Simulation summary

crystal & space group & theory & remark & result \\
\hline
Sn(SeO₃)₂ & Pa3̄ & r2SCAN & - & cell volume per atom 15.5 Å3/atom \\
BeRe₃N₆ & Cmc2₁ & r2SCAN & - & mass density 10.39 g/cc; energy above the convex hull of competing phases 143 meV/atom; E_coh 5.68 eV atom⁻¹; DOS at the Fermi level 0.14 per eV per atom \\
CsHf₆O₂N₇ & C2/m & r2SCAN+rVV10 & - & ⟨γ⟩_Wulff 0.71 J m⁻²; dominant facet family's share of the equilibrium crystal shape (ECS) area 66 %; flatness of the equilibrium crystal shape 4.27; elongation of the Wulff shape 1.02; sphericity (Wulff construction) 0.63; ΔEf (5 nm particle) -1.996 eV atom⁻¹ \\
(001) SrB₂C₂ surface & I4/mcm & r2SCAN & may be polar & γ_surf 1.77 J m⁻² \\